When substitutional In on the W site in amorphous W64B20N16 (mean of the per-site values) is calculated with PBEsol on r²SCAN geometries (remark: not checked against measurements; a learned potential made the glass; only 1 site gave a value; sites were chosen for an easy hop of the host's atom), the binding energy to a neighboring W vacancy (positive = attractive) is 0.89 eV, the energy barrier for hopping into an adjacent W vacancy is 0.17 eV and the vacancy-hop activation energy relative to W self-diffusion (migration barrier difference minus binding energy) is -1.42 eV.
We ran PBEsol on r²SCAN geometries on substitutional Hf on the W site in amorphous W2C (mean of the per-site values) (remark: not checked against measurements; a learned potential made the glass; sites were chosen for an easy hop of the host's atom) and found that its binding energy to a neighboring W vacancy (positive = attractive) is 0.19 eV, its energy barrier for hopping into an adjacent W vacancy is 0.46 eV and its vacancy-hop activation energy relative to W self-diffusion (migration barrier difference minus binding energy) is -0.66 eV.
We ran RPBE on r²SCAN geometries on substitutional Al on the W site in amorphous W2N (mean of the per-site values) (remark: not checked against measurements; a learned potential made the glass; sites were chosen for an easy hop of the host's atom) and found that its binding energy to a neighboring W vacancy (positive = attractive) is -0.02 eV.
When Ag on W's site in amorphous Ru46W28N26 (mean over sites) is calculated with r2SCAN meta-GGA (remark: not checked against measurements; a learned potential made the glass; only 2 sites gave a value; sites were chosen for an easy hop of the host's atom), the binding energy to a neighboring W vacancy (positive = attractive) is -0.26 eV.
We ran RPBE on r²SCAN geometries on Mg on W's site in amorphous W36Si14N50 (mean over sites) (remark: not checked against measurements; a learned potential made the glass; only 1 site gave a value; sites were chosen for an easy hop of the host's atom) and found that its binding energy to a neighboring W vacancy (positive = attractive) is 0.65 eV and its vacancy-hop activation energy relative to W self-diffusion (migration barrier difference minus binding energy) is -0.76 eV.